Computed values

We ran r²SCAN on the strontium calcium aluminum nitride SrCa₂Al₂N₄ [C2] and found that its bulk modulus B0 is 114 GPa.
When a neutral Se vacancy in CaPd3Se4 [Pm-3n] is calculated with r²SCAN, the total magnetic moment change ΔM upon vacancy formation is 0.00 μ_B.
We ran HSE on In2 Mg1 P4 S12 [P2] and found that its calculated minimum direct energy gap is 2.36 eV and its calculated band gap with SOC is 2.21 eV.
When Ba1 Ga4 K2 Si8 Te24 [P422] is calculated with r2SCAN+rVV10, the calculated energy gap is 0.50 eV.
When the titanium ruthenium antimonide Ti₁₆Ru₁₅Sb [Fm3̄m] is calculated with GGA-PBEsol, the net magnetization is 0.00 μB per atom.
We ran HSE on the titanium gallium oxide Ti₆Ga₂O [Fm3̄m] and found that its calculated minimum direct energy gap is 0.37 eV and its calculated band gap with SOC is 0.31 eV.
When Na6Ag4Mg5Si5O20 [Pc] is calculated with r2SCAN+U, scaled to measurement, the Mn²⁺ luminescence energy from r2SCAN+U is 2.42 eV.
When La2AsN [P21/m] is calculated with r²SCAN, the mean atomic volume is 24.9 A^3/atom.
When Cs1 Sb1 Sc2 Te3 Zr1 [R3m] is calculated with r²SCAN, the crystallographic density Dx is 5.51 g/cc, the energy relative to competing phases is 61 meV per atom, the cohesive energy (E_coh) is 4.23 eV/atom and the N(EF) is 0.13 per eV per atom.
We ran the study of adsorption in HSE06+D4 (starting from r2SCAN's structures) on the (001) surface plane of Zr-Hg-Cd compound ZrHgCd [Pnma] and found that its HSE06-D4 Ead of H is -0.01 eV, its ΔE_ads(OH) at the HSE06-D4 level is 0.00 eV and its ΔΔE_ads(H − OH) with the D4-corrected HSE06 hybrid functional is -0.01 eV.
We ran r²SCAN on the Mn-Zn-Al compound Mn₂ZnAl [P4/mmm] and found that its largest atomic magnetic moment is 3.33 μ_B, its magnetic polarization J is 0.00 T, its spin polarization ratio at the Fermi energy (absolute value) is 0.00 % and its energetic preference for ferromagnetism over the lowest-lying alternative ordering is -31 meV per magnetic atom.
We ran r2SCAN+rVV10 on K2MgBr4 [I4/mmm] and found that its crystallographic density Dx is 3.15 g/cc, its energy relative to competing phases is 37 meV per atom and its cohesive energy (E_coh) is 3.21 eV/atom.
When MgAl4As4Te [Pca21] is calculated with r2SCAN+rVV10, the modulus of rigidity (G) is 33 GPa and the tensile modulus is 86 GPa.
We ran r²SCAN on the barium lutetium oxide Ba₃Lu₄O₉ [R3] and found that its modulus of rigidity (G) is 58 GPa and its tensile modulus is 149 GPa.
When the neptunium nickel arsenide NpNi₄As₂ [P4₂/mnm] is calculated with r²SCAN, the mean atomic volume is 14.2 A^3/atom.
We ran r²SCAN on the ordered HfGe₁.₅Si₀.₅ (102) surface [Amm2] (remark: on the Si side of (102), next to Ge, Hf and Si) and found that its H₂ dissociated-state energy with the fragments next to each other (r2SCAN meta-GGA) is 0.22 eV.